L12 CrPt3 (Pm-3m), Mg_{Cr} defect, 1-in-8 replacement
functional: HSEsol
remark: doubtful: the cells may be in different spin or electronic states, so their differences needn't come from the stated change
density of states within about 0.4 eV of the Fermi level: 0.728 states/eV per atom
spin polarisation near the Fermi level: 29.78 %
net spin moment of the cell: 22.24 μB

rhombohedral BaCoF6 (R-3m)
functional: r2SCAN
lattice constant a: 7.385 Å
lattice constant c: 7.114 Å